DFT results

## GePb2SiC3Sn in P1
DFT-LDA results
remark: doubtful: it includes the strain energy of another functional's geometry
ΔH_mix relative to GeSi3C3Sn (Cm) and GePb3C3Sn (Cm): -4.807 meV/atom